{"compound": "amorphous InGaZnO₄ with a low mass density of 4.75 g cm⁻³", "system": "In atom (bonded to 5 O; 2.65 Å from the defect) at an O vacancy holding two H (charge 0; as two H on metals; the missing O was bonded to 1 Ga and 2 Zn; nearest metals Ga at 1.8 Å, Zn at 2.0 Å, Zn at 2.8 Å, In at 2.9 Å and Ga at 3.7 Å)", "method": "r2SCAN", "remark": "not checked against measurements; a learned potential made the glass; with the core hole its sign may differ", "In 1s binding energy shift without final-state effects, relative to the In average in the defect-free film [eV]": 0.13, "initial-state ΔBE(In 1s) vs. the same atom without the defect [eV]": 0.06}